Simulation summary

At the hybrid DFT (HSE06) level, an O vacancy near the SiO2 interface on the polar faces of 4H-SiC (model 3) (C-face (000-1) 4H-SiC/a-SiO2 interface 2, site 5.2 Å into the SiO2, bonded to 2 Si) (remark: one site in one model) shows a net magnetic moment (spin only) in charge state +1 of 1 Bohr magnetons, a minimum silicon–silicon separation across the vacancy in the +1 charge state of 5.37 angstrom and a Hirshfeld spin on the main spin-bearing atom, Si, q = +1 of 0.70 Bohr magnetons.

According to r²SCAN on HSE06 geometries, a complex of oxygen-site carbon and hafnium-site titanium in ordered Hf0.5Zr0.5O2 (Pc) (polar orthorhombic phase, Hf and Zr in alternate (001) planes, charge +1, spin 1/2, on the O site with 2 Hf and 1 Zr at a mean 2.11 Å, about C1 symmetry, nucleus: Ti with 6 O at 1.96 to 2.33 Å and 1 C at 2.02 Å, part of the defect, 2.02 Å from the atom with the most spin) (remark: not checked against measurements; this charge is never the stable one) has a ⁴⁷Ti QCC of -52.7 MHz.

According to hybrid DFT (HSE06), interstitial Mn in ZnInGaO4 (R3m) (remark: the guest may have taken a host atom's site; this charge state isn't settled) has a minimum Mn–O interatomic distance in charge state +4 of 1.77 angstrom.

According to rev-vdW-DF2, the reaction Ni(CH2CHCH2)(Cp)* → Ni(Cp)* + CH2CHCH2* on Ni-terminated δ-Ni2Si(100) (axes b < a < c) precovered with 4.8 I per nm² (1.05 nm² surface supercell) (remark: this method missed its lab check on clean surfaces' barriers; a lower path may have been missed; DFT didn't follow the whole path) has an Ea from the adsorbed reactant of 1.17 eV and an Ea,app (from the gas-phase reactant) of 0.34 eV.

At the DFT (r2SCAN) level, an O atom (bonded to 2 In and 1 Ga; to 3 In and 1 Ga without the defect; 3.21 Å from the defect) at an O vacancy holding two H (charge +2; as one H on metal and a hydroxyl; the missing O was bonded to 2 Ga and 1 Zn; nearest metals Ga at 1.8 Å, Zn at 1.9 Å, Ga at 2.8 Å, Ga at 3.2 Å and In at 3.5 Å) in a-In–Ga–Zn–O with cation ratio In:Ga:Zn = 10:1:1 (remark: not checked against measurements; a learned potential made the glass; without the cell's charged background, about 0.2 eV higher per unit of positive charge; with the core hole its sign may differ) shows an initial-state ΔBE(O 1s) vs. the O mean in the defect-free film of -0.47 eV and an initial-state O 1s core-level binding energy shift relative to the same atom in the defect-free structure of -0.28 eV.

At the r²SCAN ΔSCF on r²SCAN+rVV10 geometries level, an O atom (in C2H7O3Sn; bonded to C and Sn) of the adsorbed product of the step O-Sn(OMe)3* + H2O → O-Sn(OH)(OMe)2* + MeOH (earlier: Sn(OMe)4 monomer binds at O-H and loses OMe as MeOH) on hydroxylated wz-ZnO(0001) (5.6 μ-OH nm⁻²) (adsorbed at an areal density of 0.92/nm²) (remark: not checked against measurements; the slab has an unscreened polarization field; the product may have lower forms) shows a core-level O 1s binding-energy shift (relative to O bonded to C and Sn in gaseous Sn(OMe)4) of -3.14 eV, an initial-state part of the O 1s shift (relative to O bonded to C and Sn in gaseous Sn(OMe)4) of -2.02 eV and a final-state (screening) part of the O 1s shift (relative to O bonded to C and Sn in gaseous Sn(OMe)4) of -1.12 eV.

At the r²SCAN+rVV10 level, the reaction Zn-O-H* + SiCl4 → Zn-O-SiCl3* + HCl (next cycle's ligand exchange; following O-H* + ZnMe2 → O-ZnMe* + CH4 and then O-ZnMe* + H2O → O-Zn(OH)* + CH4; the grafted Zn is bonded to one O and one OH of the surface) on SiO2(101) (α-cristobalite, 4.9 single silanols/nm²) (1.63 nm² surface cell) shows an energy of the slab's highest occupied state with respect to vacuum prior to reaction of -7.45 eV and a slab LUMO energy relative to vacuum before the reaction step of -1.85 eV.

According to HSE06 on r²SCAN geometries, an O atom (bonded to 4 In; 3.03 Å from the defect) at an O vacancy holding one H (charge +1; as H on metal; the missing O was bonded to 3 In; nearest metals In at 2.0 Å, In at 2.3 Å, In at 2.3 Å, Zn at 3.0 Å and In at 3.4 Å) in indium zinc oxide (amorphous, 5 In per 1 Zn) (remark: such values missed their lab check; a learned potential made the glass) has an oxygen-17 quadrupolar coupling C_Q of -2.28 MHz.

According to hybrid DFT (HSE06), an As vacancy near the interface of Al2O3 on In-terminated InAs(001) (5.1 Å into the InAs from interface 1, the upper cation-terminated (001) face of InAs against Al2O3, at a site bonded to 4 In) (remark: one site in one model; one charge is only metastable; this method missed its lab check; includes rebonding) has a vertical transition level relative to the valence band maximum of InAs, q = 0 → -1 of 1.03 eV, a relaxation energy after the vertical transition from charge 0 to -1 of 0.48 eV, a vertical transition level relative to the valence band maximum of InAs, q = -1 → 0 of 0.11 eV, a relaxation energy after the vertical transition from charge -1 to 0 of 0.44 eV and a ΔQ between the relaxed geometries of charge states 0 and -1 of 18.4 amu^½ Å.

At the r²SCAN-D4/SMD//B3LYP-D4 level, the aqueous cleavage of the Si-N bond of Si(NHSiH3)F2-NHSiH3 (a cluster model of silicon nitride) by H2F3⁻ (3 further explicit waters, etchant at 1 mol/L, associative path) (remark: this method missed its lab check; rough, as its top isn't a saddle; ωB97M-V's Si-N barriers are far below those from measured etch rates) shows a Gibbs free energy of activation ΔG‡ at 25 °C for the greatest climb from the reactants or any previously reached minimum of 50.5 kJ mol⁻¹ and a log10 of the reaction rate per bond in 1/s from the Eyring equation at 25 °C with 1 M etchant of 3.9.

At the DFT (r2SCAN) level, an O vacancy in the interfacial region of orthorhombic HfO2(100) on amorphous SiO2 (5.7 Å into the amorphous SiO2 from interface 1, at a site bonded to 2 Si, Fermi level at the VBM of orthorhombic HfO2, against O2 molecules) (remark: one site in one model; includes a wider rearrangement of the stack; not converged with the cell's size; not checked against measurements) shows a formation energy of the defect with charge q = -1 of 10.27 eV and a formation energy of the defect with charge q = -2 of 14.46 eV.

According to hybrid DFT (HSE06), a complex of aluminum-site beryllium and aluminum-site yttrium in AlN (aluminum nitride) (charge 0, spin 1/2, about C1 symmetry, nucleus: Be with 4 N at 1.79 to 1.83 Å, part of the defect, 1.83 Å from the atom with the most spin) has a ⁹Be hyperfine eigenvalue with the smallest magnitude of 3.09 MHz, a ⁹Be hyperfine eigenvalue with the intermediate magnitude of 4.92 MHz and a principal ⁹Be hyperfine coupling largest in magnitude of 6.24 MHz.